crystal, symmetry, system, method, remark, result
Ru, P63/mmc, Sn on Ru's site at the I2 stacking fault on (0001), r²SCAN, this method missed its lab check; the reference site may not be converged, change in the fault energy per 1% of sites (estimated for a dilute random solution) -43.6 mJ/m²
Al, Fm-3m, Ga on Al's site at the coherent twin boundary on (111), r²SCAN (VASP), this method missed its lab check, change in the fault energy per 1% of sites (estimated for a dilute random solution) -1.0 mJ/m²
AlSb, F-43m, "Ga on Al's site at the intrinsic stacking fault on (111), charge 0", r²SCAN (VASP), not checked against measurements; no larger than its uncertainty, "change in the fault energy per 1% of sites (of the Al sites, estimated for a dilute random solution) 0.1 mJ/m²"
Zr, P63/mmc, Ta on Zr's site at the I2 stacking fault on (0001), r²SCAN, this method missed its lab check, change in the fault energy per 1% of sites (estimated for a dilute random solution) -8.4 mJ/m²
Cu, Fm-3m, Ag on Cu's site at the intrinsic stacking fault on (111), r²SCAN, this method missed its lab check, change in the fault energy per 1% of sites (estimated for a dilute random solution) -0.6 mJ/m²
Ti, P6_3/mmc, Sn on Ti's site at the I2 stacking fault on (0001), r²SCAN, this method missed its lab check; this method probably overstates the magnetism, change in the fault energy per 1% of sites (estimated for a dilute random solution) -32.1 mJ/m²
Ir, Fm-3m, Be on Ir's site at the coherent twin boundary on (111), r²SCAN, this method missed its lab check, change in the fault energy per 1% of sites (estimated for a dilute random solution) -9.5 mJ/m²
Au, Fm-3m, Li on Au's site at the intrinsic stacking fault on (111), r²SCAN (VASP), this method missed its lab check; no larger than its uncertainty, change in the fault energy per 1% of sites (estimated for a dilute random solution) 0.3 mJ/m²